First-principles data

We ran DFT-LDA on Si3GeC4 (Cm) (Cm order with 33% unlike pairs) (remark: doubtful: it includes the strain energy of another functional's geometry) and found that its relative energy vs. the Cm ordering with 42% heteroatomic pairs is -1.035 meV atom⁻¹. When Ga$_2$AlB$_2$As$_5$ (P1, No. 1) is calculated with DFT-LDA (remark: doubtful: it includes the strain energy of another functional's geometry), the relative energy vs. the Cm ordering with 42% heteroatomic pairs is -2.651 meV atom⁻¹.